Calculated properties

Task: estimate the r2SCAN+rVV10 with HSE06 band edges result for antisite Se on the Te sublattice in CdCu2Se3SnTe (No. 8) (in the growth that favours it most).
Answer: ΔHf (EF = E_VBM + Eg/2) -0.06 eV